Simulation summary

LAK on r²SCAN geometries run on amorphous multicomponent oxide with In, Ga and Zn cations in a mole ratio of 3:1:1, O atom (bonded to 4 In; 3.16 Å from the defect) at an O vacancy (charge 0; the missing O was bonded to 3 In and 1 Ga; nearest metals Ga at 1.6 Å, In at 1.8 Å, In at 2.4 Å, In at 2.7 Å and In at 3.4 Å) (remark: such values missed their lab check; a learned potential made the glass) finished: electric quadrupole coupling constant C_Q of the O-17 nucleus = 1.51 MHz
LAK on r²SCAN geometries run on amorphous InZnO_x (In/Zn = 1/1), In atom (bonded to 5 O; 3.16 Å from the defect) at interstitial H (charge +1; as a hydroxyl; nearest metals Zn at 2.4 Å, In at 2.5 Å, Zn at 2.6 Å, In at 2.7 Å and Zn at 2.7 Å) (remark: such values missed their lab check, which had only other elements; a learned potential made the glass; includes a lasting rearrangement of the glass) finished: ¹¹⁵In quadrupolar coupling constant C_Q = -313 MHz
DD-PBE0 run on one H sitting in an O vacancy of amorphous Ga-Zn oxide having Ga:Zn = 2:1 (remark: a learned potential made the glass; not checked against measurements; leaves out levels buried in the valence band; some of its traps are shallow in r2SCAN, and may ionise in a larger cell) finished: σ of the occupied KS defect level over sites, charge -1 = 0.39 eV
LAK on r²SCAN geometries run on amorphous multicomponent oxide with In, Ga and Zn cations in a mole ratio of 2:1:2, O atom (bonded to 3 In and 1 Zn; 2.96 Å from the defect) at interstitial H (charge -1; as H on metal; nearest metals In at 1.9 Å, In at 2.0 Å, Zn at 3.1 Å, Zn at 3.3 Å and Zn at 3.5 Å) (remark: such values missed their lab check; a learned potential made the glass; usually not the lowest form at this charge; includes a lasting rearrangement of the glass; the sign means little, as η is near 1) finished: electric quadrupole coupling constant C_Q of the O-17 nucleus = 2.73 MHz
rev-vdW-DF2 run on H adatom on Si-terminated tetragonal MoSi2(112) at an initial Mo coverage of 19.4 nm⁻², 1.24 nm² surface supercell (remark: an adsorbed state may be short-lived) finished: d(H_ads–Mo_surf), shortest = 1.98 Å
ωB97M-V/SMD//B3LYP-D4 with no outer waters run on [MoO2(H2PO4)2(OH)(H2O)]− in water, distorted octahedral, singlet, ligand bound by 2 phosphoryl O, protonated at phosphoryl O ×4; ligand, in any protonation state: phosphate finished: HOMO energy level (E_HOMO) = -10.744 eV, lowest virtual orbital energy ε_L (possibly a diffuse state) = -0.060 eV, implicit solvation energy = -341.7 kJ/mol, μ (center-of-mass origin) = 19.94 D
DFT (PBEsol) run on Co_6 on clean MgO(100), best structure from the search, no reaction with the substrate (remark: the same calculation in r2SCAN+rVV10 missed its lab check; a cluster changed between flat and heaped in this method; the flat form isn't level) finished: energy per atom to break the cluster up completely into isolated adatoms on the surface = 2.15 eV, energy to remove one atom from the cluster as an isolated adatom = 3.37 eV, E_f/atom, referenced to the bulk metal = 2.12 eV, binding energy per atom relative to free atoms (positive = bound) = 3.70 eV, fragmentation energy into adsorbed clusters of 4 and 2 atoms = 3.41 eV, fragmentation energy into adsorbed clusters of 3 and 3 atoms = 3.69 eV
harmonic transition-state theory on rev-vdW-DF2 run on reaction Ta(CH3O)* + H* → Ta* + CH3OH* on Al-terminated Al3Ta(110) (remark: this method missed its lab check on barriers; only an estimate, as no saddle converged) finished: log10 k_fwd (s⁻¹ per site, unit coverages) at 200 °C = -8.4, log10 k_fwd (s⁻¹ per site, unit coverages) at 300 °C = -4.7, log10 k_fwd (s⁻¹ per site, unit coverages) at 400 °C = -2.2, log10 of the site-normalized backward rate constant in s⁻¹ at unit coverages, 300 °C = 9.0
r²SCAN+rVV10 run on freestanding (100)-oriented Hf0.5Zr0.5O2 thin film 6 cation layers thick, cut from the ferroelectric orthorhombic Pca2_1 phase, polar axis [001], Hf planes alternating with Zr planes, NH-for-O substitution at a coverage of 1 per 26 Å² on each surface (remark: the same calculation in HSE06 missed its lab check; sensitive to the arrangement of H; the k-mesh can miss a band edge) finished: depth of the bulk valence band maximum below the vacuum level of the positive polar face = 6.72 eV, ionization energy from the bulk VBM at the negative polar surface = 6.93 eV
RPBE on r²SCAN+rVV10 geometries run on Pt adatom on freestanding pristine h-BN monolayer, biaxially stretched by 2% (remark: the same calculation in r2SCAN+rVV10 missed its lab check) finished: E_b at the lowest-energy site, relative to the free atom (positive = bound) = 1.14 eV, energy of the transition state for crossing the sheet, with the free atom as zero = 4.53 eV
r²SCAN-D4//ωB97X-D3(BJ) run on gaseous TiCl(OH)2, name: chlorodihydroxotitanium (remark: not checked against measurements) finished: vertical IP = 7.94 eV, adiabatic ionization energy = 7.69 eV, vertical electron affinity EA_v = 0.28 eV
r²SCAN ΔSCF run on rutile germanium(IV) oxide (P42/mnm), zirconium on the germanium site, charge 0, atom: O with 2 Ge at 1.86 to 1.87 Å and 1 Zr at 2.04 Å, 2.0 Å from the defect (remark: such values missed their lab check) finished: binding-energy shift of the O 1s photoemission peak from its position in the defect-free material = -0.35 eV, initial-state term of ΔE_B(O 1s) (defective minus perfect crystal) = -0.38 eV, core-hole screening component of the oxygen 1s XPS chemical shift vs. the defect-free crystal = 0.03 eV
r²SCAN-D4//ωB97X-D3(BJ) run on gas-phase dissociative electron attachment e⁻ + HfCl(NMe2)2 → Hf(NMe2)2 + Cl⁻ (remark: not checked against measurements) finished: reaction threshold energy from thermochemistry at 0 K = 2.03 eV
rev-vdW-DF2//r²SCAN+rVV10 run on restructured amorphous SiO2 surface bearing free OH groups following uptake of 0.7 HF per nm², reaction HF(g) → HF(surface, split or whole), surface unit cell of 1.45 nm² (remark: not checked against measurements; a rebuilt layer, which a real surface needn't reach; its edge-sharing tetrahedra may be unusually reactive; one patch of a glass that a learned potential made) finished: mean ΔE_rxn from zero up to this coverage = -2.14 eV
PBE0-D3(BJ) run on gaseous WCl5(OiPr) finished: shortest W-Cl distance, centre to ligand = 2.296 Å, longest center-to-ligand W-Cl distance = 2.327 Å, W-O bond length (central atom to ligand) = 1.801 Å, IAO charge on the central W = 1.48 e, QTAIM charge on the central W = 2.74 e
DFT (PBEsol) run on Pb (Fm-3m), step along [011] on the (100) surface, unreconstructed, one layer high, from the vicinal (9 -1 1) surface with terraces 15.7 Å wide, mean over the Pb atoms with 8 neighbours within 4.18 Å finished: outward relaxation perpendicular to the vicinal surface relative to the bulk-terminated position = -0.03 Å, average relative bond-length change Δd/d_bulk = -1.5 %
HSE06 at r²SCAN's lattice run on hafnon (hafnium(IV) silicate), defect pair of interstitial hydrogen and titanium on the hafnium site, C1-symmetric defect with net charge +1 finished: H-O bond distance at the defect site = 0.983 Å, H...O separation between the hydrogen of the defect and the closest acceptor it points towards = 2.022 Å
r²SCAN on HSE06 geometries run on wurtzite zinc monoxide, defect pair of nitrogen on the oxygen site and fluorine on the oxygen site, charge +1, spin 1/2, about Cs symmetry, nucleus: N with 4 Zn at 1.91 to 2.04 Å, part of the defect and with the most spin finished: ¹⁴N NQCC = 4.56 MHz, site spin magnetisation (Voronoi-cell integration) = 0.583 electrons
DFT (PBEsol) run on intermetallic Al3Li (Pm-3m), Li lattice sites left vacant at random, concentration 23% on the lithium sublattice, 5.8 per 100 sites overall finished: N(E_F) = 0.35 states/(eV atom)
DD-RSH-CAM run on α-aluminum(III) oxide, calcium on the aluminum site (remark: a lower state may be missing; a charge may not be stable; the host's gap may be too wide; this method missed its lab check) finished: E(-/0) - E_VBM = 2.18 eV, E_CBM - E(-/0) = 7.80 eV
r2SCAN meta-GGA run on low-density non-crystalline InGaZnO4 (mass density 4.75 g/cm³), O atom (bonded to 1 In, 1 Ga and 1 Zn; 3.03 Å from the defect) at interstitial H (charge -1; as H on metal; nearest metals Ga at 1.6 Å, In at 2.6 Å, Zn at 2.7 Å, In at 3.4 Å and Ga at 3.6 Å) (remark: such values missed their lab check; a learned potential made the glass; usually not the lowest form at this charge) finished: electric quadrupole coupling constant C_Q of the O-17 nucleus = 5.01 MHz, EFG asymmetry parameter η = 0.45
HSE06 on r²SCAN+rVV10 geometries run on 4-layer stack of BN in Ab Ca Ab Bc stacking, stacking notation starts at the bottom, capitals mark anions (remark: not checked against measurements) finished: ⟨φ⟩_2 − ⟨φ⟩_1 (layer averages of the electrostatic potential at the atoms, numbered from the lowest layer) = -87.0 mV, ⟨φ⟩_3 − ⟨φ⟩_2 (layer averages of the electrostatic potential at the atoms, numbered from the lowest layer) = 113.3 mV, ⟨φ⟩_4 − ⟨φ⟩_3 (layer averages of the electrostatic potential at the atoms, numbered from the lowest layer) = 91.1 mV
rev-vdW-DF2 run on a bilayer of α-In2Se3-type Ga2S3 (fourfold side down) on α-In2Se3-type Ga2S3 (fourfold side up) midway between AcBbA BaAcB and AcBbA CbBaC stacking, sites lettered from the bottom, anions in capitals (remark: not checked against measurements; sensitive to the choice of valence shells) finished: energy relative to AcBbA BaAcB stacking = 12.81 meV per unit cell, d_int (distance between the layers' facing atomic planes) = 3.250 Å
HSE06 (partly with r²SCAN force constants) + T-matrix and Boltzmann transport run on 4H-carborundum, platinum on the carbon site, 1×10²⁰ cm⁻³ neutral defects on carbon k sites in 4H, averaged over crystal directions (remark: the same calculation in r2SCAN missed its lab check; from a small supercell, whose images affect the defect strongly) finished: suppression of the phonon thermal conductivity at 300 K = 75 %, additional thermal resistivity at 300 K = 6.5 m K/kW